r2SCAN+rVV10 run on rhombohedral RbSe2Tb (R-3m, rhombohedral) (remark: 4f levels left out) finished: calculated bandgap = 2.24 eV
DFT-r2SCAN run on monoclinic Hf2NbO8Y (C2, monoclinic) finished: magnetization M = 0.00 Bohr magnetons per atom
DFT-HSE06 run on CsKP2S6 (C2) finished: calculated Eg (direct) = 3.75 eV
DFT-r2SCAN run on NaClF2 (P3121) finished: elastic shear modulus = 5.7 GPa, Young's modulus = 16 GPa